{"formula": "RbAlPH", "sg": "P63mc", "case": "(11-20) surface, 4.0 Å film", "xc": "HLE17", "electron affinity [eV]": 1.6}
{"formula": "InSnSe3(0 0 1) surface", "sg": "P-1, #2", "case": "d_slab = 7.2 Å", "xc": "DFT (r2SCAN)", "electron affinity [eV]": 3.6}
{"formula": "RuCoPbO6(11-20) surface", "sg": "P312, #149", "case": "d_slab = 5.0 Å", "xc": "DFT (r2SCAN)", "electron affinity [eV]": 5.5}
{"formula": "Bi3Sb3S2Te7", "sg": "P1", "case": "sheet, 1 layer", "xc": "DFT (LDA)", "remark": "doubtful", "electron affinity [eV]": 4.5}
{"formula": "zinc(II) oxide (ZnO)", "sg": "Pnma, #62", "case": "(0 0 1) surface, d_slab = 5.2 Å", "expt.": "ZnO (P63mc): electron affinity 4.2 eV (approximate value)", "xc": "r2SCAN+D3(BJ)", "electron affinity [eV]": 3.6}
{"formula": "Sr2HfTe4(0 1 0) surface", "sg": "Pbam, #55", "case": "d_slab = 6.6 Å", "xc": "DFT-PBEsol", "electron affinity [eV]": 3.9}
{"formula": "double perovskite La2NiTiO6(0 1 0) surface", "case": "d_slab = 5.5 Å", "xc": "DFT-PBEsol", "electron affinity [eV]": 3.9}
{"formula": "CdHg2S3", "sg": "I-4m2", "case": "(100) surface, 8.3 Å film", "xc": "optB88-vdW", "electron affinity [eV]": 4.8}
{"formula": "AgAs2(0 0 1) surface", "sg": "P21/c, #14", "case": "d_slab = 15.4 Å", "xc": "mTASK", "electron affinity [eV]": 4.5}
{"formula": "AsSe2", "case": "sheet", "xc": "HISS", "electron affinity [eV]": 3.9}
{"formula": "InAl3P3As(0 1 0) surface", "sg": "Cm, #8", "case": "d_slab = 6.0 Å", "xc": "N12-SX", "electron affinity [eV]": 4.8}
{"formula": "YbZn2As2(11-20) surface", "sg": "P-3m1, #164", "case": "d_slab = 4.1 Å", "xc": "HISS", "electron affinity [eV]": 2.9}